Computed values

Al₂CO in P6̄m2, hexagonal, P = 6 GPa / r²SCAN / volume per atom 10 Å3/atom
PtSeTe in P3m1, trigonal, P3m1 ordering, 75% unlike pairs / r²SCAN+D3(BJ) / crystal density 9.904 g/cm^3 / ⟨dNN⟩ 2.608 Å / cell length a 3.904 Å / unit-cell parameter c 20.41 Å
YHf₂Zr in P6̄m2, hexagonal, P = 0.5 GPa / GGA-PBE / density of electronic states g(E) within roughly 0.2 eV on either side of the Fermi level 0.904 states/eV per atom / average band velocity magnitude at EF 2.698 10⁵ m/s
ScAlO3 in R3c / SevenNet-0 (machine-learned potential) (remark: without LO-TO splitting) / highest-frequency Γ mode without LO–TO splitting 693 cm-1